Calculated properties

Calculations on charge-compensated Ca-doped tetragonal Hf0.5Zr0.5O2 (P42/nmc) with Ca on 3.12% of cation sites and vacancies on 1.56% of O sites (-1% biaxial strain relative to the polar phase's (111) plane, lowest-energy orientation for this phase, one Zr16Hf15CaO63 SQS cell) with r2SCAN+rVV10 (remark: this method missed its lab check; the tetragonal cell is distorted, and is tetragonal only on average) yield an energy relative to the polar Pca21 film of 29.0 meV per formula unit.
Calculations on the elementary step AlH(CH3)2* + * → Al(CH3)2* + H* on θ-CuAl2(001) with Al termination with optB88-vdW//rev-vdW-DF2 (remark: this method puts whole depositions too far uphill) yield a reaction energy (each species adsorbed separately) of 0.48 eV.
Calculations on a single Co adatom on 1 ML pseudomorphic Al/Ru(0001) with PBEsol (remark: not checked against measurements; functionals disagree on its spin; the added element's arrangement is assumed) yield a hopping diffusion barrier in the easiest direction of 0.209 eV.
With r2SCAN+rVV10, we obtain for the etch step *TiBr + HBr(g) → *TiBr-Br + H (on 1 O) (HBr splitting its H-Br bond; once the site has reacted with 1 HBr) on bare anatase TiO2(101) (1.16 nm² cell) (remark: not checked against measurements; other bonds change too; the product isn't quite the equation's) a reaction energy (from the separated reactants to the product) of -1.18 eV.
Calculations on gaseous InH2(OiPr) (name: dihydrido(isopropoxo)indium) with ωB97X-D3(BJ) yield a In-H distance (center to ligand) of 1.713 Å, a In-O distance of 1.982 Å, a H-In-H angle of 134 degrees and a H-In-O angle of 113 degrees.
With r2SCAN+rVV10 with PBEsol's Born charges and ε∞, we obtain for the perovskite compound CaTiO3 ((111) film at +2% biaxial strain, space group Pc, pseudocubic axes a ≤ b ≤ c, single domain at 0 K and fixed strain) (remark: this method missed its lab check; the cell is polar, so this may be a frozen ferroelectric's response; r2SCAN+rVV10 overestimates undoped CaTiO3's permittivity) a lowest principal static permittivity of 97.1, a middle principal static permittivity of 227 and a highest principal static permittivity of 290.
Calculations on the gas-phase reaction GaF3 + H2S → GaF2(SH) + HF with transition-state theory on ωB97M-V//PBE0-D3(BJ) (remark: not checked against measurements; the saddle lies below the separated products; the reactants first form a complex; the barrier from the reactants' complex may be much higher) yield a log10 of the rate per molecule in s⁻¹ under 100 Pa of the co-reactant (200 °C) of 5.9, a log10 of the rate per molecule in s⁻¹ under 100 Pa of the co-reactant (300 °C) of 5.4 and a log10 of the rate per molecule in s⁻¹ under 100 Pa of the co-reactant (400 °C) of 5.0.
Calculations on a surface Zn atom (bonded to 3 O, and to Cl of the adsorbate; 1.7 Å below the adsorbate-free surface's top heavy atom) beside reacted SiHCl3 (split into Cl2HSi (on O and Zn) and Cl (on Ga)) on clean amorphous InGaZnO4 (surface coverage 0.86 nm⁻²) with HSE06 ΔSCF on r2SCAN+rVV10 geometries (remark: its lab check passed, but had no case like this; one small patch, and a learned potential made the glass; its calibration, in a metal, may not carry over; other products may be lower) yield a core-level Zn 2p3/2 binding energy (from the vacuum level of the adsorbate-free surface, calibrated to one measured line) of 1027.78 eV.
With PBEsol, we obtain for charge-compensated Sc-doped tetragonal ZrO2 (P42/nmc) with Sc on 18.8% of cation sites and vacancies on 4.69% of O sites (stress-free, Zr26Sc6O61 SQS supercell, one configuration) (remark: not checked against measurements) a shortest edge of the pseudocubic cell of 5.063 Å, a middle edge of the pseudocubic cell of 5.066 Å and a longest edge of the pseudocubic cell of 5.085 Å.
With binary-encounter-Bethe (BEB) theory on Hartree-Fock orbitals with an ωB97M-V threshold, we obtain for gaseous AlCl(OEt) (name: chloro(ethoxo)aluminium) (remark: not checked against measurements) a peak total electron-impact ionization cross section of 12.6 Å² and an electron energy at the peak of the ionization cross section of 73 eV.
Calculations on the gas-phase dissociative ionization e⁻ + AlH(SiMe3) → Al(SiMe3)⁺ + H + 2 e⁻ with PBE0-D3(BJ)//ωB97X-D3(BJ) (remark: not checked against measurements) yield a thermochemical threshold energy at 0 K of 8.76 eV.
Calculations on a Zn atom (with a share of the trapped electrons; neighbours O at 1.96, 1.99 and 2.04 Å; nearest metal Zn at 2.48 Å; 2.11 Å from the defect) at an O vacancy holding one H (charge -1; as H on metal; the missing O was bonded to 1 In, 1 Ga and 2 Zn; nearest metals Zn at 1.6 Å, In at 1.6 Å, Zn at 2.1 Å, Zn at 2.4 Å and Ga at 2.9 Å) in amorphous In-Ga-Zn-O (In:Ga:Zn = 1:1:4) with HSE06 on r2SCAN geometries (remark: such values missed their lab check; a learned potential made the glass; it may ionize in a larger cell; metals trap two of the electrons, and in HSE06 such forms are almost never as stable as charge +1) yield a quadrupole coupling C_Q of ⁶⁷Zn of 27.6 MHz and a field-gradient asymmetry η of 0.16.
With ωB97M-V//ωB97X-D3(BJ), we obtain for the gas-phase dissociation AlCl(NH2) → AlCl + NH2 (remark: not checked against measurements) a bond dissociation energy at 0 K of 2.30 eV.
With r2SCAN+rVV10, we obtain for a neutral Ge atom on Si's site in hydrogen-covered (000-1) surface of 4H-SiC (simulation box cross-sectional area: 0.98 nm2) (remark: its k-points omit Γ, so the gap may be too wide) a highest occupied level of the slab (with Ge in the sixth atomic layer, relative to vacuum) of -4.12 eV and a lowest unoccupied level of the slab (with Ge in the sixth atomic layer, relative to vacuum) of -0.97 eV.
Calculations on the gas-phase reaction Al(CH3CH2CH2CH2)(CH3)2 → Al(C2H5)(CH3)2 + C2H4 with CCSD(T)//PBE0-D3(BJ) (remark: the same calculation in ωB97M-V missed its lab check on main-group barriers) yield an activation enthalpy at 298 K (one step) of 165.2 kJ/mol.
With DD-PBE0, we obtain for a single N-for-O substitution in an amorphous oxide with cation composition In:Ga:Zn = 1:2:1 (parent site O, CN = 3: Ga (1.84 Å), Zn (1.92 Å), In (2.10 Å)) (remark: a learned potential made the glass; not checked against measurements, and a related check on crystals missed; a single hole may be bound too weakly; one site in one model) a transition level below conduction band (+1/0) of 2.13 eV and a transition level above valence band (+1/0) of 1.75 eV.
Calculations on Ta_{Sn} in α-tin(II) oxide with HSE06 + a hydrogenic model with r2SCAN's band mass (remark: an unsure finite-size correction; spin-orbit coupling matters here, and is left out; less sure for a partly filled d or f shell; this method missed its lab check) yield a transition level above valence band (+1/0) of 0.33 eV and a transition level below conduction band (+1/0) of 0.01 eV.
With r2SCAN+rVV10//rev-vdW-DF2, we obtain for Pt(CH3)2* + O* → Pt(CH2)(CH3)* + OH* on Pt(111) (remark: this method puts whole depositions too far uphill) a reaction energy (each species adsorbed separately) of -0.36 eV.
With r²SCAN, we obtain for Al at the Σ9 (114)[1-10] symmetric tilt boundary in body-centred cubic Mo (Mo-site substitution, solute areal density 2.37 nm⁻²) a shortest Al-Mo distance of 2.58 Å, a Bader charge of the Al solute of 1.12 e and an expansion normal to the boundary, relative to the clean one of -0.08 Å.
With harmonic transition-state theory on rev-vdW-DF2, we obtain for the reaction cyclo[C(CHCH2)CHCHCHCH]* → cyclo[C(CHCH)CHCHCHCH]* + H* on Rh(111) (remark: this method missed its lab check on barriers) a log10 of the forward rate constant in s⁻¹ (200 °C) of 8.7, a log10 of the forward rate constant in s⁻¹ (300 °C) of 9.5, a log10 of the forward rate constant in s⁻¹ (400 °C) of 10.0 and a log10 of the backward rate constant in s⁻¹ (300 °C, per site at unit coverages) of 8.3.
Calculations on the etch step (*O)SiF3 + H2O(g) → *OH + SiF3(OH)(g) (H2O breaking the last Si-O back bond; once the site has reacted with 2 HF) on silanol-terminated alpha-cristobalite SiO2 (101) surface, 4.9 OH nm⁻², all single silanols (periodic surface cell, 1.63 nm² in area) with transition-state theory on ωB97M-V//r2SCAN+rVV10 with a CCSD(T) cluster correction (remark: r2SCAN+rVV10 missed its lab check on barriers) yield a log10 of the rate of crossing the barrier in s⁻¹ (from the gas at 1 Torr, per free site, 25 °C) of -13.0, a log10 of the rate of crossing the barrier in s⁻¹ (from the gas at 1 Torr, per free site, 250 °C) of -6.8, a log10 of the rate of crossing the barrier in s⁻¹ (from the gas at 1 Torr, per free site, 600 °C) of -3.3, a log10 of the rate constant of crossing the barrier in s⁻¹ (from the adsorbed state, 25 °C) of -11.0, a log10 of the rate constant of crossing the barrier in s⁻¹ (from the adsorbed state, 250 °C) of -0.9 and a log10 of the rate constant of crossing the barrier in s⁻¹ (from the adsorbed state, 600 °C) of 4.5.
With B2GP-PLYP-D3(BJ)//ωB97X-D3(BJ), we obtain for the BCl2⁺ + NH3 + 2e⁻ channel in electron ionization of gas-phase BCl2(NH3) (remark: not checked against measurements) a thermochemical threshold energy at 0 K of 8.35 eV.
With HSE06, we obtain for V_{C}–V_{C} in 4H-carborundum (energetically preferred configuration in each charge state) (remark: not checked against measurements) a lowest principal value of the elastic dipole (positive if it expands the crystal) (charge 0) of -24.4 eV, a middle principal value of the elastic dipole (positive if it expands the crystal) (charge 0) of 3.2 eV and a highest principal value of the elastic dipole (positive if it expands the crystal) (charge 0) of 10.8 eV.
Calculations on Al substituting for one Si atom at a depth of 5.0 Å in Si/Ti-terminated TiSi(210) (axes b < c < a) with rev-vdW-DF2 (remark: this method missed its lab check on pure metals) yield a substitution energy (Al taken from solid Al, Si returned to solid Si) of 0.93 eV.